{"formula": "Ru(0001), with a quarter layer of O in hcp hollows (2×2) versus amorphous SiO2 with 4.1 OH per nm²", "case": "initial uptake of RuO4 with no inhibitor, at 10 Pa precursor", "xc": "transition-state theory on rev-vdW-DF2//r2SCAN+rVV10 (no better than guessing on published processes)", "remark": "this method missed its lab check on sticking probabilities; first steps on ideal surfaces, not a film's selectivity; one patch of a glass that a learned potential made; the limits are for a further step that takes 1 s or no time; the slab has a lower form; this approach missed its lab check on selectivity; uptake on O-covered Ru may be too high", "lower limit of log10 of the uptake rate on O-covered Ru over that on SiO2 (150 °C)": 12.2, "lower limit of log10 of the uptake rate on O-covered Ru over that on SiO2 (250 °C)": 10.7, "lower limit of log10 of the uptake rate on O-covered Ru over that on SiO2 (350 °C)": 9.6, "upper limit of log10 of the uptake rate on O-covered Ru over that on SiO2 (150 °C)": 24.7, "upper limit of log10 of the uptake rate on O-covered Ru over that on SiO2 (250 °C)": 23.1, "upper limit of log10 of the uptake rate on O-covered Ru over that on SiO2 (350 °C)": 21.9}